| Crystal | System | Functional | Remark | Result |
|---|---|---|---|---|
| β-Si3N4(0001) surface with 6.0 NH2 and 6.0 NH groups per nm² | surface N atom (bonded to 3 H and Si; donating an H bond to N, donating an H bond to Se; level with the adsorbate-free surface's top heavy atom) beside reacted H2Se (split into HSe (with no bond to the surface) and H (on N)), areal coverage of 0.67 per square nanometer | PBEsol ΔSCF on r²SCAN+rVV10 geometries | its lab check passed, but had no case like this; other products may be lower | core-level N 1s binding energy (from the vacuum level of the adsorbate-free surface, calibrated to one measured line) 403.64 eV; core-level N 1s binding-energy shift (relative to the substrate's own line) 3.09 eV |
| hydroxylated monoclinic ZrO2(-111) surface (4.5 bridging OH/nm²) | N atom (in C6H18HfN3; bonded to 2 C and Hf) of the adsorbed product of the step O-H* + Hf(NMe2)4 → O-Hf(NMe2)3* + HNMe2, areal coverage of 0.75 per square nanometer | r²SCAN ΔSCF on r²SCAN+rVV10 geometries | its lab check passed, but had no case like this; the product may have lower forms | core-level N 1s binding energy (from the vacuum level of the adsorbate-free surface, calibrated to one measured line) 402.24 eV |
| bare Ir(111) | N atom (bonded to 2 C and Sn; one of 2 alike) of intact adsorbed Sn(NMe2)4, coverage 0.98 per nm² | RPBE ΔSCF on r²SCAN+rVV10 geometries | its lab check passed, but had no case like this; partly dissociated, with a bond stretched by over 18%; at best metastable, as a reacted form is lower | core-level N 1s binding energy (from the Fermi level, calibrated to one measured line) 397.06 eV |
| amorphous SiO2 with 4.1 OH groups/nm² | N atom (in C2H6NSi; bonded to 2 C and Si; accepting an H bond from O) of the adsorbed product of the step O-SiH(NMe2)2* → O-SiH(NMeCH2)* + HNMe2 (earlier: SiH(NMe2)3 binds at O-H and loses NMe2 as HNMe2), areal coverage of 0.69 per square nanometer | r²SCAN ΔSCF on r²SCAN+rVV10 geometries | its lab check passed, but had no case like this; one small patch, and a learned potential made the glass; the surface is metastable, as it has a lower form; the product may have lower forms | core-level N 1s binding energy (from the vacuum level of the adsorbate-free surface, calibrated to one measured line) 404.60 eV |
| AlN(10-10) with 1 ML of NH2 on Al and 1 ML of H on N (1 ML = one per top-layer atom of that element) | surface N atom (bonded to 3 Al, and to Al of the adsorbate; 1.7 Å below the adsorbate-free surface's top heavy atom) beside the adsorbed product of the step N-H* + AlMe2Cl → N-AlMeCl* + CH4, areal coverage of 1.08 per square nanometer | PBEsol ΔSCF on r²SCAN+rVV10 geometries | its lab check passed, but had no case like this; the product may have lower forms | core-level N 1s binding energy (from the vacuum level of the adsorbate-free surface, calibrated to one measured line) 401.14 eV; core-level N 1s binding-energy shift (relative to the substrate's own line) 0.19 eV |
| non-crystalline HfO2 confined between the (001) faces of two TiN electrodes | N atom (bonded to 6 Ti at 2.09 to 2.15 Å; 3.0 Å from the defect's centre; 2.1 Å into the electrode from the electrode's outer plane) at an N vacancy (4.2 Å into the electrode from the electrode's outer plane) in a stack | PBEsol ΔSCF on r²SCAN geometries | atoms' shifts narrowly missed their lab check; one small model of the interface; the stack has a lower, rebuilt form | core-level N 1s binding energy (from the Fermi level, calibrated to one measured line) 397.51 eV; core-level N 1s binding-energy shift (relative to the mean line inside the electrode without the defect) 0.15 eV; initial-state part of the N 1s shift (relative to the mean line inside the electrode without the defect) 0.09 eV; final-state (screening) part of the N 1s shift (relative to the mean line inside the electrode without the defect) 0.06 eV |
| gaseous (ethyldimethylamine)trihydridoaluminium (AlH3(NEtMe2)) | N atom (bonded to 3 C and Al), isolated gas-phase molecule | r²SCAN ΔSCF on r²SCAN+rVV10 geometries | its lab check passed, but lacked some of these elements | core-level N 1s binding energy (from the vacuum level, calibrated to one measured line) 406.32 eV; core-level N 1s binding-energy shift (relative to N bonded to 3 H in gaseous NH3) 0.80 eV; initial-state part of the N 1s shift (relative to N bonded to 3 H in gaseous NH3) 2.47 eV; final-state (screening) part of the N 1s shift (relative to N bonded to 3 H in gaseous NH3) -1.67 eV |
| bare Si(100), with buckled dimers (p(2×2)) | N atom (bonded to 2 C and Zr; one of 2 alike) of intact adsorbed Zr(NMe2)4, coverage 0.85 per nm² | r²SCAN ΔSCF on r²SCAN+rVV10 geometries | its lab check passed, but had no case like this | core-level N 1s binding energy (from the vacuum level of the adsorbate-free surface, calibrated to one measured line) 403.03 eV |